r2SCAN run on LaPt₂B₂C (lanthanum platinum borocarbide) in I4/mmm, no. 139, (101)-oriented surface, terminated by a half layer of La over Pt finished: half the trace of the surface stress tensor (tensile positive) = 2.3 N/m